r2SCAN+rVV10 gives P21/c Hf0.5Zr0.5O2 with 6.25% of the cations replaced by Tb, charge-balanced by O vacancies at 1.56% site concentration (zero pressure, one Hf15Zr15Tb2O63 SQS) an average Bader charge per Tb atom of 2.20 e, an average Bader charge per Hf atom of 2.72 e, an average Bader charge per Zr atom of 2.68 e and an average Bader charge per O atom of -1.35 e.
r2SCAN+rVV10 gives antipolar Pbca-ZrO2 with 6.25% of the host cations replaced by terbium and 1.56% of the oxygen sites left vacant to compensate (zero pressure, one Zr30Tb2O63 SQS) an average Bader charge per Tb atom of 2.19 e, an average Bader charge per Zr atom of 2.69 e and an average Bader charge per O atom of -1.35 e.